First-principles data

compound, functional, remark, 0 K thermochemical threshold energy [eV]
gas-phase dissociative electron attachment e⁻ + Ga(CH2Ph)Cl2 → Ga(CH2Ph)Cl + Cl⁻, ωB97M-V//ωB97X-D3(BJ), not checked against measurements, 0.70